DFT results

formula & functional & remark & harmonic-oscillator adsorption free energy at 10 Pa, 200 °C [eV] & harmonic-oscillator adsorption free energy at 10 Pa, 300 °C [eV] & harmonic-oscillator adsorption free energy at 10 Pa, 400 °C [eV] \\
\hline
BH2N(C(CH3)(NCH3))(CH3) adsorbed on Ru(10-11) & RPBE//rev-vdW-DF2 & the same calculation in rev-vdW-DF2 missed its lab check on binding energies & -0.11 & 0.22 & 0.55 \\
CH3C(CH3)NH adsorbed on Mo(321) & optB88-vdW//rev-vdW-DF2 & the same calculation in rev-vdW-DF2 missed its lab check on binding energies & -1.03 & -0.75 & -0.48 \\
CpH adsorbed on Si-terminated tetragonal MoSi2(112) & rev-vdW-DF2 & this method missed its lab check on binding energies & -0.41 & -0.12 & 0.16 \\